At the r2SCAN level, ZrFe4Al8 (I4/mmm) shows a formation energy of -0.4 eV per atom.

At the r2SCAN level, the intermetallic ScNiAl2(010) surface (Cmcm, orthorhombic) (ISPIN = 1) shows a surface energy of 1.6 J/m².

At the revTPSS level, Sm5Co7BH9 (P4/nmm, tetragonal) shows a density of 7.48 g/cm³ and a states at Fermi level of 0.48 per eV per atom.

At the HSE06 level, BeTe (F-43m) shows a calculated least direct gap of 4.48 eV. In experiments on BeTe (F-43m), the smallest direct gap is 4.2 eV.

According to HSE06, CuVMoI6 (Fdd2) has a mean altermagnetic splitting in HSE06 of 0.030 eV.

According to r2SCAN, Ag2CuAsS4 (I-42m, tetragonal) has a net magnetic moment of 0.0 μB per atom.

According to r2SCAN, intermetallic FePd (I4_1/amd, tetragonal) has a density of 9.79 g/cm³, an energy above competing phases of 57 meV/atom, a cohesive energy of 4.45 eV/atom and a states at Fermi level of 0.99 per eV per atom.

According to r2SCAN, gallium zirconium molybdenum nitride (GaZr2MoN5) (P3, trigonal) has a density of 6.22 g/cm³, an energy above competing phases of 147 meV/atom, a cohesive energy of 5.95 eV/atom and a states at Fermi level of 0.14 per eV per atom.

According to r2SCAN+U, manganese oxide (MnO) (P4_2/mnm, tetragonal) has a spin polarisation of a current along its best direction of 0.00 %, a largest altermagnetic splitting of 0.00 eV, a mean altermagnetic splitting of 0.000 eV and a lead of the best altermagnetic order over the best other of -3.6 meV per magnetic atom.

According to r2SCAN+rVV10, potassium silver telluride (KAg5Te3) (P4_2/mnm, tetragonal) has a shear modulus of 12 GPa and a Young's modulus of 33 GPa.

According to r2SCAN+rVV10, Bi2GeS5 (P-1, triclinic) has a volume of 26 Å³ per atom.

At the r2SCAN level, manganese iron germanide (Mn3FeGe3) (P4/nmm, tetragonal) shows a largest atomic moment of 3.52 μB, a magnetisation of 0.71 T, a size of the spin polarisation at Fermi level of 50 % and a lead of parallel spins over the best other order of -6 meV per magnetic atom.

At the r2SCAN level, palladium boride (PdB) (C2/m, monoclinic) shows a volume of 11 Å³ per atom.

According to r2SCAN, intermetallic Fe4Os (I4/mmm, tetragonal) has a shear modulus of 97 GPa and a Young's modulus of 251 GPa.

According to r2SCAN, cobalt boride (Co7B) (Im-3m, cubic) has a formation energy of 0.1 eV per atom.

According to r2SCAN+U, iron molybdenum oxide (Fe2MoO6) (Pbcn, orthorhombic) has a density of 5.21 g/cm³.

At the r2SCAN level, intermetallic Co7Ir (Fm-3m, cubic) shows a volume of 12 Å³ per atom.

At the r2SCAN level, intermetallic HfCuAg2 (P4/nmm, tetragonal) shows a density of 11.15 g/cm³, an energy above competing phases of 41 meV/atom, a cohesive energy of 4.06 eV/atom and a states at Fermi level of 0.40 per eV per atom.

At the r2SCAN level, intermetallic NbAuSn2 (P6/mmm, hexagonal) shows a formation energy of 0.0 eV per atom.

At the r2SCAN level, strontium zinc phosphide (Sr5ZnP4) (Cmcm, orthorhombic) (ISPIN = 1) shows a volume of 29 Å³ per atom.

According to r2SCAN+rVV10, ScMoSbO6 (Pbca, orthorhombic) has a formation energy of -2.4 eV per atom.

At the r2SCAN+rVV10 level, Au2(O2)F6 (C2, monoclinic) shows a formation energy of -0.9 eV per atom.

At the r2SCAN level, Y2MnNi2Si5 (Ibam) shows a gain of a spin spiral over the lowest collinear order of 0.0 meV per magnetic atom, a twist of the spin spiral of 0 ° per nm and an angle from collinear of the spiral's nearest spins that turn of 0.00 °.

At the r2SCAN level, manganese titanium oxide (MnTiO4) (I4_1md, tetragonal) shows a density of 4.71 g/cm³, an energy above competing phases of 27 meV/atom and a cohesive energy of 5.85 eV/atom.